| crystal | space group | system | method | remark | lowest plasmon energy for the electric field along the most conductive direction or averaged over directions [eV] |
|---|---|---|---|---|---|
| Sn2WSe2 | P63/mmc | - | r²SCAN, for the best-conducting or the mean polarisation | above a zero of ε1 at 0.73 eV that is too damped to count | 18.27 |
| Pt3Te22 | Cm | wavelength: 633, thickness: 10 | r²SCAN, for the best-conducting or the mean polarisation | above a zero of ε1 at 5.12 eV that is too damped to count | 17.36 |